1. strontium erbium copper sulfide (SrErCuS3) [Cmcm], (001) face, half a plane of SrCuS termination above S, from the bulk band edges: hybrid DFT (HSE06) (remark: 4f levels left out) valence band maximum below the vacuum level 5.39 eV
2. Zn4Se3S [P-43m], (100) surface, ending in half a plane of Zn over SeS, from the bulk band edges: DFT (r2SCAN) valence band maximum below the vacuum level 5.66 eV
3. BaSrLaBiO6 [P-1], (1-12) surface, ending in 2 O over O, from the bulk band edges: DFT (r2SCAN) valence band maximum below the vacuum level 5.92 eV
4. bismuth nickel oxide [P21/m], (110) face, O termination above Bi2O, from the bulk band edges: r²SCAN+U valence band maximum below the vacuum level 4.79 eV